First-principles data

Compound, Symmetry, System, Theory, Remark, Result, observed
PdNi5, P-62m, "(10-10) surface, 7.5 Å film", PBEsol, -, density of states within about 0.2 eV of the Fermi level 1.627 states/eV per atom; spin polarisation near the Fermi level -82.15 %; largest spin moment on one atom 0.857 μB, -
tetragonal Co2Cu2Ag3Al, P4mm, -, BEEF-vdW, -, net magnetic moment 0.20 μB per atom, -
La2Ru2Al, Immm, "neutral La-on-Al antisite, 35-atom cell, from the pure elements", r²SCAN, -, formation energy 1.02 eV, -
Au2SnBi2, P21/m, "(010) surface, 4.3 Å film", HSE06, -, computed band gap 0.00 eV, -
orthorhombic Ti3V, Cmcm, -, PBEsol, -, volume 15.7 Å³ per atom, -
trigonal BaBr2, P31m, "neutral H_i center, 27 atoms per supercell", MS2, -, net spin moment of the cell 1 μB; largest spin moment on one atom 0.241 μB, -
TaWSi4, C2/m, "neutral B interstitial, 36-atom cell", r²SCAN, -, largest shift of a host atom 0.260 Å, -
Y2Ni3B6, Cmmm, "(010) surface, 12.9 Å film", PBEsol, -, work function 3.18 eV, -
monoclinic CrO2F2, P2_1/c, "Se_O center (site 1 of 2), substituted fraction x = 1/16", HSE06, doubtful: it includes the strain energy of another functional's geometry, substitution energy 2.20 eV, -
tetragonal In3BiTe4, I4/mmm, "neutral V_Bi center, 32-atom supercell, referenced to the pure elements", PBEsol, -, formation energy 0.12 eV, -
ScSnGe2, Cmcm, -, MVS, -, density of states within about 0.4 eV of the Fermi level 0.437 states/eV per atom, -
monoclinic Sn2TeSeO10, C2, -, r2SCAN-L, -, onset of strong absorption (10 per μm) 3.134 eV; reflectance at 589 nm 12.65 %; refractive index at 589 nm 2.103; extinction coefficient at 589 nm 0.039; refractive index at 193 nm 1.889; extinction coefficient at 193 nm 0.428, -
triclinic AuCu5Sn5Bi, P1, "neutral V_Sn center (site 1 of 5), 24 atoms per supercell", HSE06, -, density of states within about 0.4 eV of the Fermi level 0.317 states/eV per atom, -
orthorhombic PdNi2B, Cmcm, "(001) facet, thickness t = 13.3 Å", r2SCAN+rVV10, -, surface energy 2.57 J/m², -
tetragonal Ba2SrAlO, P4/mmm, -, PBEsol, -, volume 29.7 Å³ per atom, -
LaO2, Immm, "Zr substituting for La, 1 in 10", PBEsol, -, substitution energy 0.97 eV, -
rhombohedral Zr2Al2Si2C5, R-3m, "neutral V_Al center, 33 atoms per supercell", TASK, -, density of states within about 0.4 eV of the Fermi level 0.212 states/eV per atom, -
monoclinic RbFeS2, C2/c, "(001) facet, thickness t = 7.2 Å", MACE-MPA-0 (machine-learned potential), -, surface energy 0.52 J/m², -
cubic MgScGa, F-43m, -, PBEsol, -, volume 21.9 Å³ per atom, -
Th3P4-type Np3As4, -, -, optB86b-vdW, -, density of states within about 0.4 eV of the Fermi level 2.283 states/eV per atom; spin polarisation near the Fermi level 88.29 %; largest spin moment on one atom 3.109 μB, "ordered moment = 1.74 μB (Th3P4 type, for Np)"
SrPt3P, Pm, "neutral P vacancy, 30-atom cell, from the pure elements", r²SCAN, -, formation energy 2.42 eV, -
monoclinic Pd5Au7, C2/m, "(100) facet, thickness t = 12.8 Å", PET-OMat-S (machine-learned potential), -, surface energy 1.16 J/m², -
tetragonal YCuBC, P4/nmm, -, r2SCAN+rVV10, -, density of states within about 0.4 eV of the Fermi level 0.260 states/eV per atom, -
Pt2AuAg8, C2/m, "(100) surface, 21.0 Å film", PBEsol, -, work function 5.03 eV, -
triclinic ordered Sn0.8Ge0.2S0.9Se0.1, P1, "neutral Sn_S center (site 5 of 9), 40 atoms per supercell", LDA, -, computed gap between filled and empty levels 0.000 eV, -
NaAgV2O4F4, P2/c, -, r2SCAN+D3(BJ), -, computed widest gap near the Fermi level 2.343 eV; computed gap between filled and empty levels 2.343 eV, -
monoclinic Hf4NbS10, C2/m, "Sb_S center (site 3 of 5), substituted fraction x = 1/30", MS-B86bl, doubtful: it includes the strain energy of another functional's geometry, substitution energy 2.13 eV, -
orthorhombic ZnSnSiO5, Amm2, "neutral V_Sn center, 48 atoms per supercell", HSE06, doubtful, computed widest gap near the Fermi level 1.235 eV; computed gap between filled and empty levels 0.000 eV; net spin moment of the cell 2 μB; largest spin moment on one atom 0.607 μB, -
trigonal HfTiN, P3m1, "(11-20) facet, thickness t = 9.3 Å", SOGGA, -, work function 3.18 eV, -
hexagonal ZrCoZn, P-62m, -, r²SCAN, -, lattice constant a 6.866 Å; lattice constant c 3.343 Å; density 7.867 g/cm³; mean distance to the nearest neighbour 2.548 Å; shortest distance between two atoms 2.436 Å, -
CrSi2-type NbGe2, -, "Ti_Nb center, substituted fraction x = 1/9", AM05, -, density of states within about 0.4 eV of the Fermi level 0.350 states/eV per atom, -
hexagonal Sr2RuGa3, P6_3/mmc, -, PBEsol, -, elastic constant C33 162.1 GPa; elastic constant C44 48.32 GPa; Poisson's ratio (Hill average) 0.232; longitudinal speed of sound in a polycrystal 4.175 km/s; transverse speed of sound in a polycrystal 2.467 km/s; elastic Debye temperature 296.1 K, -